Simulation summary

Q: What does TM give for ScPd2Cd (No. 225)?
A: The density of states within about 0.2 eV of the Fermi energy is 0.583 states/eV per atom and the mean carrier speed at the Fermi energy is 6.210 10⁵ m/s.

Q: What does AM05 give for Ti2CrCoPt2Al2 (No. 47) (+1.5% uniaxial strain along [100])?
A: The density of states within about 0.2 eV of the Fermi energy is 0.484 states/eV per atom, the spin polarization near the Fermi level is 3.41 % and the maximum atom-resolved spin moment is 0.420 μ_B.

Q: What does r2SCAN-L give for FeSi2 (Fm-3m) (+1.5% shear strain between [110] and [001])?
A: The density of states within about 0.2 eV of the Fermi energy is 0.884 states/eV per atom, the mean carrier speed at the Fermi energy is 4.020 10⁵ m/s, the strain energy is 0.375 meV/atom and the shear stress is 0.602 GPa.

Q: What does SG4 give for HfAuZn4 (No. 216)?
A: The density of states within about 0.2 eV of the Fermi energy is 0.815 states/eV per atom.

Task: estimate the DFT-LDA result for V2Mn (No. 164).
Answer: density of states within about 0.2 eV of the Fermi energy 0.691 states/eV per atom

Q: What does r²SCAN give for Zr7Mo (P4/mmm)?
A: The density of states within about 0.2 eV of the Fermi energy is 1.494 states/eV per atom.

Task: estimate the r²SCAN result for TiMo4Al (No. 12).
Answer: density of states within about 0.2 eV of the Fermi energy 0.765 states/eV per atom

Task: estimate the MS0 result for In2Ga2N3As (No. 160).
Answer: density of states within about 0.2 eV of the Fermi energy 0.069 states/eV per atom

Task: estimate the r²SCAN result for Mg3RuPd2Si3 (No. 189).
Answer: density of states within about 0.2 eV of the Fermi energy 0.408 states/eV per atom

Task: estimate the BEEF-vdW result for BaPt2As (No. 122).
Answer: density of states within about 0.2 eV of the Fermi energy 0.306 states/eV per atom

Q: What does TM give for BaMgAu (No. 189) (+3% uniaxial strain along [11-20]) (remark: doubtful: the cells may differ in a second way, such as a distortion that only some of them made, so their differences needn't come from the stated change)?
A: The density of states within about 0.2 eV of the Fermi energy is 0.753 states/eV per atom.

Task: estimate the BLYP result for BaZnGa2Al (No. 119).
Answer: density of states within about 0.2 eV of the Fermi energy 0.347 states/eV per atom

Task: estimate the r2SCAN+SOC result for Ti4MoGeSi2 (No. 44) (-1.2% biaxial strain in the (001) plane).
Answer: density of states within about 0.2 eV of the Fermi energy 0.590 states/eV per atom

Q: What does r²SCAN give for Sn3InN (No. 221)?
A: The density of states within about 0.2 eV of the Fermi energy is 0.488 states/eV per atom.

Q: What does HSE give for Mn5Fe2Ni3 (No. 123)?
A: The density of states within about 0.2 eV of the Fermi energy is 0.203 states/eV per atom, the spin polarization near the Fermi level is 99.97 % and the maximum atom-resolved spin moment is 3.938 μ_B.

Task: estimate the GGA-PBEsol result for Co3Pt2 (P-3m1) (on the lattice of Co3Ni2).
Answer: density of states within about 0.2 eV of the Fermi energy 0.926 states/eV per atom, spin polarization near the Fermi level -4.17 %, maximum atom-resolved spin moment 1.597 μ_B and orbital magnetic moment μL of the most magnetic species 0.054 μ_B

Q: What does DFT-LDA give for CoInSn (No. 99) (at 4 GPa)?
A: The density of states within about 0.2 eV of the Fermi energy is 0.666 states/eV per atom, the spin polarization near the Fermi level is -20.11 % and the maximum atom-resolved spin moment is 0.475 μ_B.

Task: estimate the GGA-PBEsol result for ordered Sn0.375Ge0.25Si0.375 (No. 156) (at 2 GPa).
Answer: density of states within about 0.2 eV of the Fermi energy 0.185 states/eV per atom

Task: estimate the BEEF-vdW result for LiSmPd2P2 (No. 164).
Answer: density of states within about 0.2 eV of the Fermi energy 1.453 states/eV per atom, spin polarization near the Fermi level 66.36 % and maximum atom-resolved spin moment 5.367 μ_B

Q: What does optB88-vdW give for LaFeCuAl5 (Imm2)?
A: The density of states within about 0.2 eV of the Fermi energy is 0.522 states/eV per atom.

Task: estimate the GGA-PBEsol result for WV4 (No. 87) (+1% biaxial strain in the (001) plane).
Answer: density of states within about 0.2 eV of the Fermi energy 1.402 states/eV per atom, strain energy 2.899 meV/atom and average in-plane stress (tensile positive) 3.411 GPa

Q: What does GGA-PBEsol give for Mn4Pd3Ni (No. 139)?
A: The density of states within about 0.2 eV of the Fermi energy is 0.514 states/eV per atom, the spin polarization near the Fermi level is -45.32 %, the maximum atom-resolved spin moment is 3.766 μ_B, the MAE (positive for easy axis) is 0.003 meV/atom, the magneto-crystalline anisotropy energy (MAE) per volume (positive values favour an easy axis) is 0.038 MJ/m³ and the orbital magnetic moment μL of the most magnetic species is 0.010 μ_B.

Task: estimate the HSE result for LaCoGe3 (I4mm).
Answer: density of states within about 0.2 eV of the Fermi energy 0.269 states/eV per atom

Q: What does HSE give for CsCl-type PbS (at 3 GPa)?
A: The density of states within about 0.2 eV of the Fermi energy is 0.155 states/eV per atom and the mean carrier speed at the Fermi energy is 4.848 10⁵ m/s.